First-principles data

When Si on Ga's site next to interstitial O in InGaZnO4 (P2/m) (Ga and Zn ordered in rows, charge +1, on the O site with 1 Ga at 1.94 Å and 3 In at 2.21 to 2.23 Å, atom: Zn with 5 O at 1.94 to 2.41 Å, 3.1 Å from the defect) is calculated with HSE06 ΔSCF on r2SCAN geometries (remark: such values missed their lab check, which had only other elements), the binding-energy shift of the Zn 2p photoemission peak from its position in the defect-free material is 0.52 eV.